| Compound | Symmetry | Case | Theory | Remark | Result |
|---|---|---|---|---|---|
| IGZO | P2/m | Vac_O defect, Ga and Zn ordered in rows, charge +2, on the O site with 1 Ga at 1.94 Å and 3 In at 2.21 to 2.23 Å, atom: In with 5 O at 2.10 to 2.21 Å, 2.4 Å from the defect | PBEsol ΔSCF on r2SCAN geometries | such values missed their lab check, which had only other elements | In 3d core-level shift relative to the same site in the perfect crystal 0.90 eV; In 3d XPS chemical shift vs. the mean of all indium sites in the defect-free crystal 0.92 eV |
| dried non-crystalline SiO2 with strained, surface-exposed Si and free OH at an areal density of 1.4 nm⁻² | - | surface O atom (bonded to Si, and to C of the adsorbate; 1.8 Å below the adsorbate-free surface's top heavy atom) beside reacted CO (inserted into a surface Si-O bond), areal coverage of 0.69 per square nanometer | r2SCAN+rVV10 | one small patch, and a learned potential made the glass; the surface is metastable, as it has a lower form; other products may be lower | interatomic distance between bonded O and Si atoms 1.64 angstrom; length of the O-C bond to the adsorbed species 1.40 angstrom |
| interstitial O impurity in the Σ23 (5 -14 3)/(-5 -13 6) asymmetric boundary of bcc Mo, misorientation angle 40.5° | - | site 54 of 86, sorted from most to least stable with an ML potential, 0.66 solute atoms nm⁻² | LAK + Landauer transport | the same calculation in r2SCAN missed its lab check on pure metals' clean boundaries | RA_doped − RA_clean 0.082 fΩ m²; ASR (area-specific resistance) 1.06 fΩ m²; ⟨R⟩ for electrons impinging from the (5 -14 3) grain 55.7 %; ⟨R⟩ for electrons impinging from the (-5 -13 6) grain 55.0 %; Landauer conductance per unit cross-sectional area 0.5234 ×10¹⁵ S/m² |
| [Ru(C5H8NO2)(H2O)4]²⁺ complex in water | - | octahedral, doublet, ligand bound by 1 amine N and 1 carboxyl O; ligand, in any protonation state: L-prolinate | ωB97M-V/SMD//B3LYP-D4 with 12 explicit outer waters | - | summed IAO partial charge of the outer waters 0.59 e |
| Ce-alloyed polar Pca2₁ HfO2 with Ce on 12.5% of cation sites | - | (111)-oriented film, ε = 0% (biaxial), one Hf28Ce4O64 special quasirandom structure, monodomain, x1 along the long cell axis, x3 along P referenced to fluorite | r2SCAN+rVV10 | not checked against measurements | piezoelectric tensor element e33 -1.51 C m⁻²; piezoelectric tensor element e31 -1.48 C m⁻²; piezoelectric tensor element e32 -1.35 C m⁻²; piezoelectric tensor element e15 -0.17 C m⁻²; piezoelectric tensor element e24 0.65 C m⁻² |
| α-germanium selenide | - | Sb_Ge defect | r2SCAN+rVV10 | - | closest antimony–selenium distance, charge state -1 2.64 angstrom; off-center distance of the Sb dopant, charge state -1 0.90 angstrom |
| polar orthorhombic (Pca21) ZrO2 with La on 6.25% of the cation sites, Si on 3.12% of the cation sites and compensating vacancies on 1.56% of the O sites | - | stress-free, one quasi-random Zr29La2SiO63 cell, uniform polarization reversal with oxygen crossing the cation planes, through Pbcm | DFT (LDA) | not checked against measurements | energy barrier for polarization reversal 118.7 meV per formula unit; energy difference between the reversed and initial states at fixed dopant positions 29.1 meV per formula unit; Ps = ΔP/2 along the c axis 74.3 μC/cm2 |
| gas-phase reaction SiH2(PH3) → SiH2 + PH3 | - | - | a collision-limit estimate on ωB97M-V//PBE0-D3(BJ) | not checked against measurements | upper-bound log10 k(p→∞) at 200 °C, with k in s⁻¹ 6.4; upper-bound log10 k(p→∞) at 300 °C, with k in s⁻¹ 8.2; upper-bound log10 k(p→∞) at 400 °C, with k in s⁻¹ 9.5 |
| unpassivated W(110) surface | - | reaction WCl4* → WCl3* + Cl* (further dissociation; following WCl5 → WCl4* + Cl*; the grafted W is bonded to four W of the surface), 1.13 nm² surface cell | r2SCAN+rVV10 | not checked against measurements; other bonds change too | reaction energy ΔE -1.58 eV |
| amorphous In-Ga-Zn oxide (In:Ga:Zn = 1:1:2) | - | Zn atom (bonded to 3 O; to 4 O without the defect; 2.52 Å from the defect) at an O vacancy (charge +2; the missing O was bonded to 1 Ga and 2 Zn; nearest metals Zn at 2.4 Å, Zn at 2.5 Å, Ga at 3.0 Å, Zn at 3.6 Å and Zn at 3.6 Å) | LAK on r2SCAN geometries | such values missed their lab check; a learned potential made the glass | zinc-67 quadrupolar coupling C_Q 48.5 MHz |
| wurtzite GaN with Li on 16.7% of the cation sites and Nb on 16.7% of the cation sites | - | stress-free, one quasi-random Ga32Li8Nb8N48 cell, single domain | hybrid DFT (HSE06) | not checked against measurements | piezoelectric tensor element e33 0.77 C m⁻²; piezoelectric tensor element e31 -0.34 C m⁻²; piezoelectric tensor element e15 -0.17 C m⁻²; effective piezoelectric stress coefficient e31,f of a clamped film -0.67 C m⁻² |
| a single Rh adatom on bare TaC(100) | - | - | RPBE | the same calculation in r2SCAN+rVV10 missed its lab check on barriers | activation energy for adatom hopping along the easiest direction 0.405 eV |
| reaction SiFClI(g) + e⁻ → SiFI⁻(g) + Cl(g) | - | - | PBE0-D3(BJ)//ωB97X-D3(BJ) | not checked against measurements | thermodynamic threshold (T = 0 K) 1.72 eV |
| amorphous In-Ga-Zn-O (In:Ga:Zn = 1:3:2) | - | Ga atom (bonded to 4 O; 2.98 Å from the defect) at an O vacancy holding two H (charge 0; as two H on metals; the missing O was bonded to 2 In and 1 Ga; nearest metals In at 1.8 Å, Ga at 1.8 Å, In at 2.3 Å, Ga at 3.1 Å and Ga at 3.2 Å) | DFT (r2SCAN) | not checked against measurements; a learned potential made the glass; with the core hole its sign may differ | initial-state Ga 1s core-level binding energy shift relative to the Ga average in the defect-free film -0.48 eV; initial-state contribution to the Ga 1s binding energy shift, referenced to the same atom with no defect present 0.04 eV |
| amorphous In-Ga-Zn-O (In:Ga:Zn = 3:1:2) | - | O atom (bonded to 2 In and 2 Zn; 3.95 Å from the defect) at interstitial H (charge +1; as a hydroxyl; nearest metals In at 2.6 Å, In at 2.7 Å, Ga at 2.9 Å, In at 3.0 Å and Ga at 3.1 Å) | LAK on r2SCAN geometries | such values missed their lab check; a learned potential made the glass | ¹⁷O quadrupolar coupling constant C_Q -2.74 MHz |
| gas-phase dissociation Ir(acac)2 → Ir(acac) + acac | - | acac: acetylacetonato | PBE0-D3(BJ)//ωB97X-D3(BJ) | not checked against measurements | BDE(0 K) 5.03 eV |